AgZn3GaS5 (space group P1, triclinic) | DFT-r2SCAN | energy of the cheapest swap of two unlike atoms 0.14 eV
Na10TaGaP6 (space group Pc, monoclinic), elements: metals | DFT-r2SCAN | energy of the cheapest swap of two unlike atoms 0.10 eV
ordered Ag2Te0.5Se2.5 (space group I4/m, tetragonal) | DFT-r2SCAN | energy of the cheapest swap of two unlike atoms 0.35 eV
Ca3Co2PdN2 (space group P-4m2, tetragonal), elements: metals | DFT-r2SCAN | energy of the cheapest swap of two unlike atoms 2.13 eV
eta2-CuAl (space group C2/m, monoclinic) | DFT-r2SCAN | energy of the cheapest swap of two unlike atoms 0.70 eV
V2NiPt5 (space group P4/mmm, tetragonal), elements: metals | DFT-r2SCAN | energy of the cheapest swap of two unlike atoms 0.27 eV
pyrite-type PtSb2, elements: metals | r2SCAN+rVV10 | energy of the cheapest swap of two unlike atoms 3.93 eV
SrGa2Te4 (space group I422, tetragonal), elements: metals | r2SCAN+rVV10 (remark: another defect is cheaper) | energy of the cheapest swap of two unlike atoms 3.45 eV